Compound & Case & Method & Remark & Result \\
\hline
monoclinic ZrO2(010) between TiN(001) electrodes with 5.5 more O per nm² & N atom (bonded to 4 Ti at 1.99 to 2.19 Å; 3.6 Å from the defect's centre; in the electrode's outer plane) at interstitial O (2.5 Å into the monoclinic ZrO2(010) from the electrode's outer plane) in a stack & PBEsol ΔSCF on r²SCAN geometries & atoms' shifts narrowly missed their lab check; one small model of the interface; includes a wider rearrangement of the stack; atoms move off their sites & change in the same atom's N 1s binding energy on introducing the defect -0.49 eV; initial-state part of the defect-induced N 1s BE shift (same atom, with vs. without the defect) -0.46 eV; core-hole screening contribution to the N 1s shift with respect to the same atom in the absence of the defect -0.03 eV \\
clean C54 TiSi$_{2}$(001) surface & N atom (bonded to 2 C and Ta, and to Ti of the surface; one of 2 alike) of intact adsorbed Ta(NtBu)(NEt2)3, θ = 0.64 nm⁻² & r²SCAN ΔSCF on r²SCAN+rVV10 geometries & not checked against measurements; the thin slab distorts; the surface is metastable, as it has a lower form; partly dissociated, with a bond stretched by over 18%; at best metastable, as a reacted form is lower; a bond of the surface opens & core-level N 1s binding-energy shift (relative to N bonded to 2 C and Ta in gaseous Ta(NtBu)(NEt2)3, after adding the adsorbate-free surface's work function) -0.91 eV; initial-state part of the N 1s shift (relative to N bonded to 2 C and Ta in gaseous Ta(NtBu)(NEt2)3, after adding the adsorbate-free surface's work function) 1.11 eV; final-state (screening) part of the N 1s shift (relative to N bonded to 2 C and Ta in gaseous Ta(NtBu)(NEt2)3, after adding the adsorbate-free surface's work function) -2.02 eV \\
Si3N4 on the polar faces of Al0.25Ga0.75N & N atom (bonded to 3 Si at 1.73 to 1.88 Å; 3.5 Å from the defect's centre; 3.7 Å into the amorphous Si3N4 from the interface at the metal face (0001) of Al0.25Ga0.75N) at an N vacancy (charge -1; 5.3 Å into the amorphous Si3N4 from the interface at the N face (000-1) of Al0.25Ga0.75N) in a stack & PBEsol ΔSCF on HSE06 geometries & atoms' shifts narrowly missed their lab check; one small model of the interface & change in the same atom's N 1s binding energy on introducing the defect -0.34 eV; initial-state part of the defect-induced N 1s BE shift (same atom, with vs. without the defect) -0.30 eV; core-hole screening contribution to the N 1s shift with respect to the same atom in the absence of the defect -0.04 eV \\
Ir(111) with a quarter monolayer of O adsorbed at fcc hollows in a (2×2) pattern & N atom (in C10H28N5Ta; bonded to H, 2 C and Ta) of reacted Ta(NMe2)5 (split into C10H28N5Ta (on Ir and O) and 2 × H (on Ir)), θ = 0.98 nm⁻² & RPBE ΔSCF on r²SCAN+rVV10 geometries & not checked against measurements; other products may be lower & core-level N 1s binding-energy shift (relative to N bonded to 2 C and Ta in gaseous Ta(NMe2)5, a mean over 5 such atoms, after adding the adsorbate-free surface's work function) 2.09 eV \\
AlN & zirconium-vacancy pair (Zr$_\text{Al}$–V$_\text{Al}$), charge -2, atom: N with 3 Al at 1.78 to 1.80 Å, 2.1 Å from the defect & PBEsol ΔSCF on r²SCAN geometries & such values missed their lab check & ΔE$_{B}$(N 1s) relative to the perfect crystal -2.55 eV \\
SiO$_{2}$/Al$_{0.25}$Ga$_{0.75}$N (polar faces) & N atom (bonded to 1 Si at 1.80 Å and 3 Ga at 2.00 to 2.02 Å; 3.3 Å from the defect's centre; 0.5 Å into the Al0.25Ga0.75N from the interface at the N face (000-1) of Al0.25Ga0.75N) at an N dangling bond (backed by two Al and one Ga) with O in place of the N (charge 0; 1.0 Å into the Al0.25Ga0.75N from the interface at the N face (000-1) of Al0.25Ga0.75N) in a stack & PBEsol ΔSCF on HSE06 geometries & atoms' shifts narrowly missed their lab check; one small model of the interface & shift in the nitrogen 1s core-electron binding energy from its mean inside the pristine Al$_{0.25}$Ga$_{0.75}$N 0.97 eV; N 1s core-level shift in the initial-state approximation, relative to the average for atoms inside the Al$_{0.25}$Ga$_{0.75}$N in the absence of the defect 0.83 eV; N 1s core-level shift due to final-state screening, measured from the interior average of the Al$_{0.25}$Ga$_{0.75}$N with the defect absent 0.14 eV \\
bare TiN(100) & N atom (in C2H6N; bonded to 2 C, and to Ti of the surface) of the adsorbed product of the step W(NtBu)2(NMe2)2 → W(NtBu)2(NMe2)* + NMe2*, coverage 0.86 per nm² & r²SCAN ΔSCF on r²SCAN+rVV10 geometries & not checked against measurements; the product may have lower forms & core-level N 1s binding-energy shift (relative to N bonded to 2 C and W in gaseous W(NtBu)2(NMe2)2, after adding the adsorbate-free surface's work function) -2.76 eV; initial-state part of the N 1s shift (relative to N bonded to 2 C and W in gaseous W(NtBu)2(NMe2)2, after adding the adsorbate-free surface's work function) -0.92 eV; final-state (screening) part of the N 1s shift (relative to N bonded to 2 C and W in gaseous W(NtBu)2(NMe2)2, after adding the adsorbate-free surface's work function) -1.84 eV \\
clean Cu(100) surface & N atom (bonded to 2 H, and to 2 Cu of the surface) of intact adsorbed NH2, θ = 0.99 nm⁻² & PBEsol ΔSCF on r²SCAN+rVV10 geometries & not checked against measurements & work-function-corrected N 1s binding energy shift vs. N with 3 bonded H neighbours in NH$_{3}$ vapour (Φ of the adsorbate-free surface added) -3.16 eV \\